Calculated properties

the elementary step CHCHCCH(O)CH2CHCC* + * → CHCHCCHO* + CH2CHCC* on Rh(100) was studied in harmonic transition-state theory on rev-vdW-DF2 (remark: this method missed its lab check on barriers), where its log10 of the forward rate constant in s⁻¹ (200 °C) equals 8.0, its log10 of the forward rate constant in s⁻¹ (300 °C) equals 9.1, its log10 of the forward rate constant in s⁻¹ (400 °C) equals 9.9 and its log10 of the backward rate constant in s⁻¹ (300 °C, per site at unit coverages) equals -0.6.